| Crystal | Space group | Functional | Second-order elastic constant C44 [GPa] | Second-order elastic constant C55 [GPa] | Second-order elastic constant C66 [GPa] |
|---|---|---|---|---|---|
| Zn₂AuMgLa | Imm2, No. 44 | DFT (r2SCAN) | 36.7 | 37.3 | 23.1 |